{"compound": "lutetium orthoaluminate", "space_group": "R3c", "method": "PBEsol", "remark": "doubtful", "E_form [eV/atom]": -3.47}
{"compound": "In4Se3S", "space_group": "P3m1", "system": "P3m1 order with 17% unlike pairs", "method": "LDA", "calculated E_gap [eV]": 0.23}